Computed values

monoclinic (P21/c) HfO2 with Si on 9.38% of the cation sites, stress-free, one quasi-random Hf29Si3O64 cell by r2SCAN+rVV10 (remark: the monoclinic phase is strongly distorted) => mean net Bader charge of Si 3.30 e, mean net Bader charge of Hf 2.72 e, mean net Bader charge of O -1.39 e
Si-doped antipolar orthorhombic Pbca HfO2 with 6.25% of the cation sites occupied by Si, clamped to the polar phase's (111) plane at +1% biaxial strain, in its own lowest orientation, one quasi-random Hf30Si2O64 cell by r2SCAN+rVV10 => mean net Bader charge of Si 3.27 e, mean net Bader charge of Hf 2.73 e, mean net Bader charge of O -1.38 e